Sc₂OSe₂ (C2/m), (010) face | G0W0@r²SCAN, with the vacuum from r²SCAN (remark: about 1.2 eV more on a face of like energy) | E_vac − E_VBM at the G0W0 level: 5.77 eV | E_vac − E_CBM (G_0W_0): 3.23 eV
CdBeO₂ (I4̄2d), (110) face | band alignment in G0W0 (on r²SCAN's bands) | E_vac − E_VBM at the G0W0 level: 7.42 eV | EA (G0W0, most stable surface): 4.00 eV
zircon DyVO₄, (100) face, atoms: as cut | band alignment in G0W0 (on r²SCAN's bands) (remark: 4f levels left out) | E_vac − E_VBM at the G0W0 level: 8.83 eV | E_vac − E_CBM (G_0W_0): 3.63 eV
PbGeS₂ (P2₁/m), (001) face | band alignment in G0W0 (on r²SCAN's bands) (remark: about 1.3 eV more on a face of like energy) | E_vac − E_VBM at the G0W0 level: 4.72 eV | E_vac − E_CBM (G_0W_0): 3.05 eV